Simulation summary

The Fe interstitial (Feᵢ) in low-temperature Ru₂Ge₃ was studied in r2SCAN meta-GGA (remark: for that concentration alone, with the framework broken), where its binding energy of an extra iron atom to the host lattice equals -2.28 eV.
Within r2SCAN meta-GGA, perovskite potassium magnesium trifluoride is found to have a K_0 of 78 GPa. Measurements on it find a bulk modulus of 75.1 GPa (adiabatic).